Calculated properties

crystal, space group, system, method, remark, result
PdPtS4, Pca21, on the lattice of PdPtSe4, PBEsol, "doubtful: a control may not isolate what it is meant to, or may not be quite as described", "near-Fermi-level density of states (DOS, window half-width ≈ 0.4 eV) 0.575 states/eV per atom"
monoclinic Ni10HgAu, C2/m, under +6.75% shear between [010] and [100], HSE06, doubtful: the cell isn't fully relaxed, "near-Fermi-level density of states (DOS, window half-width ≈ 0.4 eV) 0.249 states/eV per atom; spin polarization ratio near the Fermi energy -8.02 %; largest local magnetic moment (spin contribution) 0.944 Bohr magnetons; strain energy E_s -27.05 meV/atom; shearing stress 5.436 GPa"
C6H5NTe3, P21/m, at 1 GPa, rVV10, doubtful, "near-Fermi-level density of states (DOS, window half-width ≈ 0.4 eV) 0.160 states/eV per atom"
monoclinic Cu2SnTe3, Cc, atomic ordering with P1 symmetry, r2SCAN, -, "near-Fermi-level density of states (DOS, window half-width ≈ 0.4 eV) 0.183 states/eV per atom; relative energy vs. Imm2 ordering 1.199 meV/atom"
UNi2B2C, I4/mmm, +1.5% uniaxial strain along [110], BEEF-vdW, -, "near-Fermi-level density of states (DOS, window half-width ≈ 0.4 eV) 0.957 states/eV per atom; largest local magnetic moment (spin contribution) 1.552 Bohr magnetons"
orthorhombic Ag2CuInS4, Aem2, -, vdW-DF-cx, -, "near-Fermi-level density of states (DOS, window half-width ≈ 0.4 eV) 0.637 states/eV per atom"
monoclinic TlInSn2Bi2, Cm, -, mBEEF, doubtful, "near-Fermi-level density of states (DOS, window half-width ≈ 0.4 eV) 0.463 states/eV per atom"
tetragonal MnPt3Ni12, P4/mmm, -, PBEsol, -, "near-Fermi-level density of states (DOS, window half-width ≈ 0.4 eV) 1.431 states/eV per atom; spin polarization ratio near the Fermi energy -36.94 %; isotropic shear modulus μ (Hill approximation) 101.2 GPa; Hill-averaged Young's modulus 263.8 GPa; single-crystal elastic constant C11 307.4 GPa; single-crystal elastic constant C12 185.4 GPa"
InYTe2, P4/mmm, -, LDA, -, "near-Fermi-level density of states (DOS, window half-width ≈ 0.4 eV) 0.388 states/eV per atom"
monoclinic Ag2BiPO6, C2/m, -, PBEsol, -, "near-Fermi-level density of states (DOS, window half-width ≈ 0.4 eV) 0.474 states/eV per atom"
monoclinic Mg4NiPtS8, C2/m, -, PBEsol, "doubtful: the average over energy may be far from the value at the Fermi level itself, and can even change the other way", "near-Fermi-level density of states (DOS, window half-width ≈ 0.4 eV) 0.360 states/eV per atom"
monoclinic Sn6Se5, C2/m, fixed Pb6Se5 cell, HSE06, -, "near-Fermi-level density of states (DOS, window half-width ≈ 0.4 eV) 0.310 states/eV per atom"
monoclinic ordered Zr0.75Hf0.25Se0.5Te1.5, P2/m, -, r2SCAN+rVV10, -, "near-Fermi-level density of states (DOS, window half-width ≈ 0.4 eV) 0.210 states/eV per atom"
cubic TiMnIrRu, P-43m, -, HSE06, -, "near-Fermi-level density of states (DOS, window half-width ≈ 0.4 eV) 0.433 states/eV per atom; spin polarization ratio near the Fermi energy 52.71 %; largest local magnetic moment (spin contribution) 4.189 Bohr magnetons"
cubic ZrRuFeSn, F-43m, -, PBEsol, -, "near-Fermi-level density of states (DOS, window half-width ≈ 0.4 eV) 0.372 states/eV per atom"
orthorhombic Mn3FePd2Ni6, Pmm2, -, r2SCAN, -, "near-Fermi-level density of states (DOS, window half-width ≈ 0.4 eV) 0.530 states/eV per atom; spin polarization ratio near the Fermi energy -39.36 %; largest local magnetic moment (spin contribution) 3.866 Bohr magnetons"
monoclinic TaNb2Ni2Al7, Cm, -3% uniaxial deformation along [010], HSE06, -, "near-Fermi-level density of states (DOS, window half-width ≈ 0.4 eV) 0.379 states/eV per atom"
monoclinic Pt7NiGe4, C2/m, -, HSE06, -, "near-Fermi-level density of states (DOS, window half-width ≈ 0.4 eV) 0.261 states/eV per atom"
β-molybdenum ditelluride, -, -, LDA, -, "near-Fermi-level density of states (DOS, window half-width ≈ 0.4 eV) 0.377 states/eV per atom"
trigonal SbS, P-3m1, fixed BiS cell, optB88-vdW, -, "near-Fermi-level density of states (DOS, window half-width ≈ 0.4 eV) 0.137 states/eV per atom"
Ba3In2Se6, I4/mmm, -, TASK, -, "near-Fermi-level density of states (DOS, window half-width ≈ 0.4 eV) 0.089 states/eV per atom"
tetragonal CaPr2Sc2O7, I4/mmm, fixed SrPr2Sc2O7 cell, PBEsol, -, "near-Fermi-level density of states (DOS, window half-width ≈ 0.4 eV) 0.937 states/eV per atom; spin polarization ratio near the Fermi energy 99.93 %; largest local magnetic moment (spin contribution) 1.888 Bohr magnetons"
trigonal Y9In3O2, P-3m1, -, SOGGA11, -, "near-Fermi-level density of states (DOS, window half-width ≈ 0.4 eV) 0.800 states/eV per atom"
triclinic C12H12Br4CuN2, P-1, -, HSE06+D3(BJ), "doubtful: a missing or small moment may come from starting with too little spin, or none", "near-Fermi-level density of states (DOS, window half-width ≈ 0.4 eV) 0.070 states/eV per atom"
Au8Zn3, C2/m, -, optB86b-vdW, -, "near-Fermi-level density of states (DOS, window half-width ≈ 0.4 eV) 0.261 states/eV per atom"
tetragonal NbCo2, I41/amd, -, PBEsol, -, "near-Fermi-level density of states (DOS, window half-width ≈ 0.4 eV) 0.747 states/eV per atom"
tetragonal Ag5SbO4Te, P4/nmm, -, revTPSS, -, "near-Fermi-level density of states (DOS, window half-width ≈ 0.4 eV) 0.086 states/eV per atom"
Ag2Cu4Au3Sn3, P3m1, -, BLYP, -, "near-Fermi-level density of states (DOS, window half-width ≈ 0.4 eV) 0.240 states/eV per atom"
monoclinic SnCd5Se3TeS2, Cm, -, WC, -, "near-Fermi-level density of states (DOS, window half-width ≈ 0.4 eV) 0.099 states/eV per atom"
trigonal VTi2Si3C6, P3m1, external pressure of 8 GPa, PBEsol, -, "near-Fermi-level density of states (DOS, window half-width ≈ 0.4 eV) 0.293 states/eV per atom"
cubic Ni4AgSe8, F-43m, +0.8% uniaxial deformation along [111], MS0, -, "near-Fermi-level density of states (DOS, window half-width ≈ 0.4 eV) 0.519 states/eV per atom"
orthorhombic Nb4WCr3N4, Amm2, +0.5% uniaxial deformation along [100], r2SCAN+rVV10, -, "near-Fermi-level density of states (DOS, window half-width ≈ 0.4 eV) 0.351 states/eV per atom"